According to DFT (PBEsol), SnSb in Pmna (remark: doubtful: the k-mesh, or the interpolation on it, may be too coarse) has a density of states N(E) averaged over approximately E$_{F}$ ± 0.2 eV of 0.503 states/eV per atom. According to SCAN, ScY in P$\bar{6}$m2, hexagonal has a density of states N(E) averaged over approximately E$_{F}$ ± 0.2 eV of 1.711 states/eV per atom and an average v$_{F}$ of 2.835 10⁵ m/s. According to DFT (PBEsol), Zr$_{4}$PtZn in C2/m, monoclinic (uniaxial [100] strain of +2%) has a density of states N(E) averaged over approximately E$_{F}$ ± 0.2 eV of 0.701 states/eV per atom, a total energy per atom referenced to zero strain of 1.475 meV/atom and a uniaxial tensile stress (negative in compression) of 1.240 GPa. At the DFT (PBE) level, SrCaAl$_{2}$O$_{6}$ in P4/mmm, tetragonal (uniaxial [001] strain of -1.5%) shows a density of states N(E) averaged over approximately E$_{F}$ ± 0.2 eV of 0.642 states/eV per atom, a total energy per atom referenced to zero strain of 1.887 meV/atom and a uniaxial tensile stress (negative in compression) of -3.638 GPa. According to DFT (PBE), cubic tantalum nitride has a density of states N(E) averaged over approximately E$_{F}$ ± 0.2 eV of 0.383 states/eV per atom and a ΔE (vs. P$\bar{6}$2m phase) of 334.5 meV/atom. At the BLYP level, In$_{2}$Al$_{3}$NSb$_{4}$ in R3m, rhombohedral shows a density of states N(E) averaged over approximately E$_{F}$ ± 0.2 eV of 0.141 states/eV per atom. At the DFT (PBE) level, TiMo3N4 in P-6m2 shows a density of states N(E) averaged over approximately E$_{F}$ ± 0.2 eV of 0.446 states/eV per atom. According to DFT (r2SCAN), beta-titanium has a density of states N(E) averaged over approximately E$_{F}$ ± 0.2 eV of 2.215 states/eV per atom and an average v$_{F}$ of 3.026 10⁵ m/s.